Computed values

We ran r2SCAN molecular dynamics on the recoil ejection of F from the surface of Si(100)-(2×1):H surface (one H per dimer atom) after substitution of F for H at 6.8 sites/nm² (1.18 nm² slab at 0 K, outermost F with 1 bond to substrate Si, launched at 6.914 eV along the outward normal, single run) and found that its greatest force pulling the F back is 4.15 eV/Å, its rise of the F at the greatest force is 0.53 Å, its angle of its flight from the normal (as the F comes clear) is 20 degrees, its kinetic energy of its lateral motion (as the F comes clear) is 0.08 eV, its kinetic energy of the slab (as the F comes clear) is 0.34 eV and its largest displacement in the slab (as the F comes clear) is 0.46 Å.